Computed values

r²SCAN gives ordered Sc2Te0.75S0.25 (I4mm) (remark: doubtful: the cell and its end members may not have kept one structure) a ΔH_mix relative to Sc2S (P4/nmm) and Sc2Te (P4/nmm) of 47.36 meV atom⁻¹.